{"formula": "ClSbTa", "sg": "P3m1", "case": "at p = 2 GPa", "xc": "PBE+D3(BJ)", "lattice constant a [Å]": 3.128, "lattice constant c [Å]": 7.323, "density [g/cm³]": 9.051, "mean distance to the nearest neighbour [Å]": 2.661, "shortest distance from Sb to its first shell of neighbours [Å]": 2.952, "longest distance from Sb to its first shell of neighbours [Å]": 3.128}